Sb at the [001] Σ13 (510) symmetric tilt grain boundary in bcc Mo, substituting on the most open Mo site, one solute atom per 0.76 nm²
functional: r²SCAN
remark: this method missed its lab check
segregation energy from a substitutional site in bulk Mo (negative if bound): -1.10 eV